Compound & Case & Method & Remark & Result \\
\hline
one added water molecule (whole or as two hydroxyls) in amorphous In-Ga-Zn oxide (In:Ga:Zn = 5:1:3) & charge 0, as two hydroxyls, with O bonded to In at 2.15 Å, In at 2.31 Å, and O bonded to Zn at 2.25 Å, In at 2.35 Å, In at 2.42 Å & DFT-r2SCAN & a learned potential made the glass & harmonic wavenumber of the highest localised defect vibration (host immobilised) 3703 1/cm; average Bader charge of those O atoms -1.27 e \\
interstitial O in amorphous In-Ga-Zn-O with an In:Ga:Zn atomic ratio of 2:1:3 & charge -2, as an oxide ion, with O bonded to Ga at 1.83 Å, Zn at 1.91 Å, Zn at 2.05 Å & DFT-r2SCAN & a learned potential made the glass & harmonic wavenumber of the highest localised defect vibration (host immobilised) 649 1/cm; net Bader charge of that oxygen atom -1.30 e \\
N_O in amorphous In-Ga-Zn-O (In:Ga:Zn = 1:2:1) & charge -1, as a nitride ion, with N bonded to Ga at 1.85 Å, Zn at 1.94 Å, In at 2.11 Å, Ga at 2.14 Å & DFT-r2SCAN & a learned potential made the glass & harmonic wavenumber of the highest localised defect vibration (host immobilised) 748 1/cm; net Bader charge of that nitrogen atom -1.58 e \\
interstitial F in amorphous In-Ga-Zn-O with an In:Ga:Zn atomic ratio of 1:4:1 & charge -1, as a fluoride ion, with F bonded to Ga at 1.99 Å, Zn at 2.08 Å, Ga at 2.29 Å & DFT-r2SCAN & a learned potential made the glass & harmonic wavenumber of the highest localised defect vibration (host immobilised) 372 1/cm; net Bader charge of that fluorine atom -0.81 e \\